DFT results

M05-2X run on NaAgF6 (R-3), uniaxial strain ∥ [1-100]: +2% finished: calculated smallest direct gap = 7.276 eV
r²SCAN run on half-Heusler TaIrGe, +2.4% biaxial strain in (110), no Poisson relaxation finished: calculated smallest direct gap = 1.815 eV
HSE run on MgCdO2 (R-3m), +2% biaxial strain in (0001), no Poisson relaxation finished: calculated smallest direct gap = 3.201 eV, energy relative to the unstrained cell = 9.042 meV/atom, mean in-plane stress, positive in tension = 6.530 GPa
HSE run on CdZn7Se2Te6 (Pmm2), +1.6% biaxial strain in (010), no Poisson relaxation finished: calculated smallest direct gap = 1.768 eV
HISS run on CdGa2S4 (cadmium gallium sulfide) (I-4), keeping the CoGa2S4 lattice finished: calculated smallest direct gap = 4.093 eV; vs measured: unstrained CdGa2S4 (I-4): smallest direct gap 3.44 eV (direct, optical absorption)
HSE run on 4H-SiC (P63mc), +0.5% biaxial strain in the (10-10) plane finished: calculated smallest direct gap = 4.374 eV; vs measured: unstrained SiC (cubic, F-43m): smallest direct gap 6.0 eV (300 K)
HSEsol+SOC run on Fr2CsK3Br6 (C2/m) finished: calculated smallest direct gap = 4.885 eV
HSE run on Ga4P3As (P3m1), +0.5% biaxial strain in the (11-20) plane finished: calculated smallest direct gap = 1.808 eV
HSE run on CsNa2Bi (Pmmn), -1% uniaxial strain along [010] finished: calculated smallest direct gap = 0.428 eV
HSE06+D3(BJ) run on chalcopyrite CuAlSe2 (I-42d) finished: calculated smallest direct gap = 2.361 eV; vs measured: band gap 2.7 eV
GW (G0W0@r2SCAN) run on Li2SrS2 (P-3m1), keeping the Li2SrSe2 lattice finished: calculated smallest direct gap = 5.097 eV
r²SCAN run on Al3P2As (Pmn21) finished: calculated smallest direct gap = 1.653 eV